Computed values

Q: What does PET-OMat-S (machine-learned potential) give for CoPt7Ge4 (Pm) (remark: doubtful: the cell and its end members may not have kept one structure)?
A: The mixing enthalpy with respect to Pnma Co2Ge and Pnma Pt2Ge is 42.35 meV/atom.